Simulation summary

Compound, Symmetry, System, Functional, Remark, Result
spinel ZnIn2O4, No. 227, "point defect Li_{Zn}, under the most favorable growth conditions for the defect", r2SCAN with HSE06 band edges, further charges may be stable, ΔEf(q = +1) with the Fermi energy at the VBM 2.69 eV; ΔEf(q = 0) with the Fermi energy at the VBM 2.06 eV; ΔEf(q = -1) with the Fermi energy at the VBM 2.74 eV
Y2AuIn, No. 123, "(102) surface, Y-terminated, with AuIn beneath", r²SCAN, -, γ_surf 0.98 J m⁻²
Au(SeO3)Cl, No. 2, point defect Cl_{i}, DD-RSH-CAM, -, E(+/0) - E_VBM 2.29 eV; E_CBM - E(+/0) 1.64 eV; E(0/-) - E_VBM 3.49 eV; E_CBM - E(0/-) 0.44 eV
LiInW2O8, No. 15, "(130) surface, terminated by O (out of LiO), with half a layer of O, half a layer of In2W2O2, O, half a layer of O, O, O, Li (out of LiO) and WO beneath", r²SCAN, -, perpendicular relaxation of the outermost oxygen atoms away from the slab's central plane 0.03 Å
cubic AlAs, -, point defect Se_{As}, r2SCAN with HSE06 band edges, further charges may be stable, E(+/0) - E_VBM 2.05 eV; E_CBM - E(+/0) 0.04 eV
HfSi, Cmcm, "(010) surface, ending in Si over Hf", r²SCAN, -, workfunction 4.51 eV
brannerite-type MgV2O6, No. 12, "(20-1) surface, O-terminated, with V beneath, from the bulk band edges", r²SCAN, -, ionisation energy 9.51 eV
RhSi3P3, No. 4, "(100) surface, terminated by half a layer of Si, with P, P, Si and Si beneath", r²SCAN, -, workfunction 4.98 eV
pyrochlore Lu2Ru2O7, -, "O vacancy diffusion, ion charge: -2, path: the easiest", HSE06 on a learned potential's paths, -, diffusion barrier 0.68 eV
Cd5ZnO6, No. 12, "(11-1) surface, O-terminated, with 2 Cd beneath, from the bulk band edges", r²SCAN, -, ionisation energy 5.31 eV
Sr2ZnS3, No. 62, "point defect V_{Zn}, under the most favorable growth conditions for the defect", r2SCAN with HSE06 band edges, -, defect formation energy E^f for a mid-gap Fermi level 0.26 eV
Pb2ZrTiO6, P4mm, "F on O's site, site 1b at 0.5 0.5 0.85", HSE06, further charges may be stable, E(+/0) - E_VBM 2.91 eV; E_CBM - E(+/0) 0.56 eV